Crystal & Space group & System & Method & Calculated largest spacing between adjacent energy levels near the Fermi level [eV] & Calculated energy gap between occupied and unoccupied states [eV] \\
\hline
Ge3Si3N8 & R3 & - & GGA-PBEsol & 3.050 & 3.050 \\
InGa$_2$Al$_5$N$_8$ & P$\bar{4}$2m, tetragonal & neutral gallium-on-aluminum antisite (site 2 of 2), 32 atoms/cell & HSE06@PBE & 3.530 & 3.530 \\